Simulation summary

Formula & Space group & System & Functional & Remark & Result \\
\hline
hexagonal CaRh4Sn2Y & P-6m2 & (11-20) slab, 6.7 Å thick film & HSE12 & - & electron work function 3.8 eV \\
tetragonal CoHfSi2Zr & I-4m2 & - & optB86b-vdW & doubtful: it includes the strain energy of another functional's geometry & formation energy per atom -0.5 eV per atom \\
monoclinic BiCaO3 & P21/c & (010) slab, 12.0 Å thick film & TM & - & valence band maximum below the vacuum level 5.4 eV \\
orthorhombic ClO4Tl & Pnma & (001) slab, 3.7 Å thick film & HSE06 & - & E_vac − E_CBM 2.5 eV \\